Task: estimate the r²SCAN result for Mg3CuIn [C2/m].
Answer: CIELAB lightness L* 89, CIELAB a* -3, b* coordinate in CIELAB colour space -3 and CIELAB chroma C* 5